First-principles data

crystal  symmetry  method  result
WMoS4  P-6m2  HSE06+D3(BJ)  volume 16.7 Å³ per atom
CdSnPAs  R3m  DFT (PBEsol)  mean density of states in a window of roughly ±0.2 eV centred on EF 0.093 states/eV per atom; polycrystalline shear modulus in the Voigt-Reuss-Hill approximation 21.52 GPa; Young's modulus E in the Hill approximation 57.19 GPa; elastic tensor component C11 95.78 GPa; elastic tensor component C12 51.04 GPa; elastic tensor component C13 29.64 GPa